{"formula": "ScZr₃In₃", "case": "(0001) thin film, about 12 Å thick (on the ordered crystal's own axes), with Al for the outermost In", "xc": "HISS", "remark": "doubtful: this k-mesh is coarse for a metal", "work function φ [eV]": 3.86}
{"formula": "Sr₂Pt₂Sn", "sg": "P1̄, triclinic", "case": "substitutional calcium impurity at the strontium site (CaSr), 1 in 12", "xc": "HSE06", "D(E) averaged from about 0.4 eV below to about 0.4 eV above E_F [states/eV per atom]": 0.388}
{"formula": "TiP2S6", "sg": "R3", "xc": "PET-MAD-S 1.6+D3(BJ) (machine-learned potential)", "remark": "without LO-TO splitting", "highest Γ-point phonon frequency [cm^-1]": 546}
{"formula": "Ag₂CuVTe₄", "sg": "P4̄2m, tetragonal", "case": "neutral copper on the silver site (Cu(Ag)), 32-atom cell, from the pure elements", "xc": "HSE06", "remark": "doubtful: it includes the strain energy of another functional's geometry", "defect formation energy [eV]": -0.28}
{"formula": "Zr₂RuPt₃Si₄", "sg": "P4̄m2, tetragonal", "case": "neutral ruthenium on the platinum site (RuPt) (4-fold site), 30-atom cell, from the pure elements", "xc": "SOGGA11", "remark": "doubtful: it includes the strain energy of another functional's geometry", "defect formation energy [eV]": 1.03}
{"formula": "Rb₂CaZn₂Se₄", "sg": "C2/m, monoclinic", "xc": "r2SCAN+D4", "mean atomic volume [Å³/atom]": 27.8}
{"formula": "Ga₅AlSn", "sg": "P4/mmm, tetragonal", "case": "substitutional lead impurity at the tin site (PbSn), 1 in 4", "xc": "LDA", "D(E) averaged from about 0.4 eV below to about 0.4 eV above E_F [states/eV per atom]": 0.392}
{"formula": "IrPtNi₂Al₄", "sg": "Cm, monoclinic", "case": "substitutional palladium impurity at the nickel site (PdNi) (next to 8 Al, 4 Ir, 1 Ni and 1 Pt), 1 in 8", "xc": "r2SCAN", "substitutional energy [eV]": -0.36}
{"formula": "LiLuS₂(101) slab", "sg": "I4₁/amd, tetragonal", "case": "9.5 Å film", "xc": "WC", "remark": "doubtful: it includes the strain energy of another functional's geometry", "γ_surf [J m⁻²]": 0.55}
{"formula": "K4CdCl6", "sg": "R-3c", "case": "neutral K vacancy (6-fold site), 44-atom cell, from the pure elements", "xc": "PBEsol", "remark": "doubtful", "defect formation energy [eV]": 4.91}
{"formula": "Y3Zn2Si4", "sg": "C2/m", "case": "(001) surface, 15.7 Å film", "xc": "vdW-DF2", "computed E_gap [eV]": 0.00}
{"formula": "TiCoNi₄Al₄", "sg": "P1, triclinic", "case": "neutral vacant nickel site (VNi) (next to 6 Al and 2 Ti), 30-atom cell, from the pure elements", "xc": "PBEsol", "defect formation energy [eV]": 1.38}